{"compound": "CdSe3TeZn3", "space_group": "Cm, no. 8", "system": "+1.5% uniaxial strain along [001]", "method": "MN12-SX", "theoretical VBM–CBM gap [eV]": 1.18}
{"compound": "InGa2AlSb4", "space_group": "P3m1", "method": "PBE0", "theoretical VBM–CBM gap [eV]": 1.20}